Calculated properties

* bare amorphous HfO2, surface Hf atom (bonded to 5 O, and to O of the adsorbate; 1.7 Å below the adsorbate-free surface's top heavy atom) beside reacted acetic acid (split into C2H3O2 (on Hf) and H (on O)), coverage 0.84 per nm²: r2SCAN+rVV10 (remark: one small patch, and a learned potential made the glass; other products may be lower) min. Hf-O bond distance 2.05 Å, largest bond length d(Hf–O) 2.21 Å, interatomic distance of the Hf-O bond (substrate to adsorbate) 2.01 Å